Computed values

We ran PET-MAD-S 1.6 (machine-learned potential) on LuGaO$_{3}$ (R32, No. 155) and found that its lowest optical phonon at the zone centre (negative if imaginary) is 131.4 cm⁻¹, its mean lattice thermal conductivity at 300 K is 4.490 W/(m K), its lattice thermal conductivity across the c axis at 300 K is 4.741 W/(m K), its lattice thermal conductivity along the c axis at 300 K is 3.989 W/(m K) and its mean lattice thermal conductivity at 300 K with a single isotope of each element is 4.495 W/(m K).

We ran CHGNet 0.3.0 (machine-learned potential) on Mo$_{4}$W$_{5}$ (P$\bar{3}$m1, No. 164) (shear strain of +3% between the [1$\bar{1}$00] and [0001] directions) and found that its lowest optical phonon at the zone centre (negative if imaginary) is 63.44 cm⁻¹.

When Zr$_{3}$Te$_{2}$ (I4/mmm, No. 139) is calculated with rVV10, the lowest optical phonon at the zone centre (negative if imaginary) is 59.86 cm⁻¹.

When In$_{2}$Se (Cmcm, No. 63) (lattice fixed to that of In$_{2}$Te) is calculated with HSE06 hybrid DFT, the lowest optical phonon at the zone centre (negative if imaginary) is -46.93 cm⁻¹.